Computed values

compound & space group & case & method & result \\
\hline
ScAlO3 & - & (010) film, about 8 Å thick (on the ordered crystal's own axes), with Y for the outermost Sc & PBEsol & average nearest-neighbour interatomic distance 1.834 angstrom; separation of the outermost nuclei along the surface normal 6.790 angstrom; distance from a substituted site to the nearest host atom in the film 2.107 angstrom \\
MgZrO$_{3}$ (magnesium zirconium trioxide) & R-3 & (11-20) surface plane, 8.0 Å slab & HSE06 & average nearest-neighbour interatomic distance 2.002 angstrom; slab thickness between the outermost nuclei 7.176 angstrom; shortest nearest-neighbor distance 1.871 angstrom \\
Cs$_{2}$TaF$_{2}$Br$_{4}$ & C2/m & (110) surface plane, 18.3 Å slab & r2SCAN & average nearest-neighbour interatomic distance 2.521 angstrom; slab thickness between the outermost nuclei 15.88 angstrom; shortest nearest-neighbor distance 1.911 angstrom \\
TaPd2Zn & - & (110) film, about 8 Å thick, with Pt for the outermost Pd & PBEsol & average nearest-neighbour interatomic distance 2.672 angstrom; separation of the outermost nuclei along the surface normal 6.311 angstrom; distance from a substituted site to the nearest host atom in the film 2.653 angstrom \\
TaW$_{6}$ & I4/mmm & (101) surface plane, 9.4 Å slab & r2SCAN & average nearest-neighbour interatomic distance 2.650 angstrom; slab thickness between the outermost nuclei 8.644 angstrom; shortest nearest-neighbor distance 2.584 angstrom \\
RhBi$_{4}$ & P4/nbm & (110) surface plane, 19.9 Å slab & r2SCAN & average nearest-neighbour interatomic distance 2.819 angstrom; slab thickness between the outermost nuclei 18.88 angstrom; shortest nearest-neighbor distance 2.743 angstrom \\
KCuTe & P-6m2 & (11-20) surface, 15.4 Å film & HSE06 & average nearest-neighbour interatomic distance 2.824 angstrom; slab thickness between the outermost nuclei 13.72 angstrom; shortest nearest-neighbor distance 2.430 angstrom \\
UReB4 & Cmmm & (010) surface, 4.6 Å film & r2SCAN & average nearest-neighbour interatomic distance 1.999 angstrom; slab thickness between the outermost nuclei 3.472 angstrom; shortest nearest-neighbor distance 1.719 angstrom \\
Ba5Mg & P4/mmm & (110) surface, 9.2 Å film & r2SCAN & average nearest-neighbour interatomic distance 4.089 angstrom; slab thickness between the outermost nuclei 6.405 angstrom; shortest nearest-neighbor distance 3.645 angstrom \\
RhCu$_{8}$ & I4/mmm & (110) surface plane, 10.7 Å slab & r2SCAN & average nearest-neighbour interatomic distance 2.496 angstrom; slab thickness between the outermost nuclei 8.946 angstrom; shortest nearest-neighbor distance 2.474 angstrom \\
Zr2VTe4 & C2/m & (001) surface, 12.1 Å film & r2SCAN & average nearest-neighbour interatomic distance 2.774 angstrom; slab thickness between the outermost nuclei 11.71 angstrom; shortest nearest-neighbor distance 2.680 angstrom \\
Cd$_{2}$HgS$_{2}$Te & Imm2 & (010) surface plane, 12.9 Å slab & HSE06 & average nearest-neighbour interatomic distance 2.556 angstrom; slab thickness between the outermost nuclei 11.20 angstrom; shortest nearest-neighbor distance 2.488 angstrom \\